Calculated properties

We ran r²SCAN on MgNi26Pd2In8Ga3N8(001) (Pm) (remark: on the MgNi2In3 side of (001), C next to Ni, O to In, Mg and Ni) and found that its energy of dissociatively adsorbed CO2 with adjacent fragments, using the r²SCAN functional is -0.87 eV.
We ran r²SCAN on ordered Ni3Ge0.5Si0.5(112) (P4/mmm) (remark: on (112), C next to Ni, O to Ni and Si) and found that its energy of dissociatively adsorbed CO2 with adjacent fragments, using the r²SCAN functional is -1.55 eV.